With GGA-PBE, we obtain for orthorhombic PtNiSi2 (space group Pmn21) a lattice parameter a of 3.505 Å, a b-axis length of 5.410 Å, a cell length c of 5.857 Å, a mass density of 9.268 g/cm^3, an average nearest-neighbour interatomic distance of 2.367 Å and a shortest Pt nearest-neighbour distance of 2.363 Å.

Calculations on trigonal CdHgTe2 (space group P3m1) (under 4 GPa) with Stillinger-Weber (force field) yield a softest optical mode frequency at q = 0 (negative if unstable) of 45.37 1/cm.

With MS2, we obtain for AgCu (space group P4/mmm) (-3% uniaxial strain along [001]) (remark: doubtful: the k-mesh, or the interpolation on it, may be too coarse) a strain energy per atom of 4.181 meV per atom and a uniaxial stress (+ tensile, − compressive) of -1.860 GPa.

With GGA-PBE, we obtain for ScAlN2 (space group P4/mmm) (at 6 GPa) a volume per atom of 9.9 A^3/atom.

With PBE+D3(BJ), we obtain for cristobalite-type BPO4 (uniaxial [100] strain of +0.5%) an electron effective mass of 1.43 m₀.

Experimentally, unstrained ZnSe (sphalerite, F-43m) has a band gap of 2.58 eV (at Γ). With GW (G₀W₀@PBE), we obtain for zinc-blende ZnSe (space group F-43m) (+2% biaxial strain in the (111) plane) a calculated band-gap energy of 1.84 eV.

With PET-OMat-S (machine-learned potential), we obtain for cubic CsRbSnBr6 (space group F-43m) an aggregate compressional wave velocity VP of 1.803 km/s, a polycrystalline transverse sound velocity of 0.983 km/s and an elastic-constant Debye temperature TD of 96.60 K.

Calculations on B2 RuAl (space group Pm-3m) (+1.6% uniaxial strain along [001], other dimensions held) with PET-MAD-S 1.6 (machine-learned potential) yield a strain energy per atom of 3.173 meV per atom and a uniaxial stress (+ tensile, − compressive) of 4.683 GPa.

Calculations on orthorhombic HfGe3O8 (space group Pmmm) with GGA-PBE yield an electron effective mass of 0.24 m₀.

Calculations on tetragonal HfO2 (under 6 GPa) with DFT-LDA yield a volumetric strain of -2.493 %.

With GGA-PBEsol, we obtain for trigonal HfZrCN (space group P3m1) a single-crystal elastic constant C13 of 110.3 GPa, a single-crystal elastic constant C33 of 552.3 GPa, a single-crystal elastic constant C44 of 130.8 GPa, a Poisson's ratio (Voigt–Reuss–Hill average) of 0.240, an aggregate compressional wave velocity VP of 6.747 km/s and a polycrystalline transverse sound velocity of 3.947 km/s.

With SevenNet-0 (machine-learned potential), we obtain for orthorhombic CoNiGeSi (space group Pmm2) ((100) plane strained biaxially by -1%) a strain energy per atom of 1.469 meV per atom and an avg. in-plane stress (+ = tension) of -1.965 GPa.